First-principles data

formula, symmetry, theory, remark, mixing energy relative to Ge and As in the R3̄m structure [meV per atom]
Ge₅As, "C2/m, #12", PET-OMat-S (machine-learned potential), doubtful: the cell and its end members may not have kept one structure, -34.71